Simulation summary

With r²SCAN+U, we obtain for rhombohedral MgNiO3 [R-3, No. 148] an average net Bader charge per Mg atom of 1.75 e, an average net Bader charge per Ni atom of 1.57 e and an average net Bader charge per O atom of -1.11 e. With r2SCAN meta-GGA, we obtain for tetragonal La2Rh3PtGe4 [P-4m2, No. 115] (remark: metallic, and in good metals electrons carry most of the heat) a bulk modulus divided by modulus of rigidity of 3.48, a speed of sound (longitudinal) of 4.53 km/s, a transverse acoustic velocity of 2.06 km/s, an average sound speed v_avg of 2.33 km/s, a Debye temp. of 261 K and a glass limit of κ_lat of 0.68 W/mK. Calculations on monoclinic Sc8NiZn2 [C2/m, No. 12] with r2SCAN meta-GGA yield an average net Bader charge per Sc atom of 1.12 e, an average net Bader charge per Ni atom of -3.47 e and an average net Bader charge per Zn atom of -2.75 e. Calculations on Bi5Se8 [F-43m] with r²SCAN+rVV10 yield a plasma frequency ωp of 0.91 eV, a Fermi-surface rms average of vF of 1.20 ×10⁵ m/s and a ρ0λ product of 74.1 ×10⁻¹⁶ Ω m².